DFT results

According to r2SCAN meta-GGA, chalcopyrite CGSe has a magnetic moment of 0.0 μB/atom.
At the DFT (PBE) level, strontium metatantalate (Aea2, #41) shows a magnetic moment of 0.0 μB/atom.